DFT results

Lu2SiO5 (space group P21/c), Co substituting for Si, 1 in 4 by PBEsol -> net spin magnetic moment per cell 5 Bohr magnetons, largest on-site spin moment 2.894 Bohr magnetons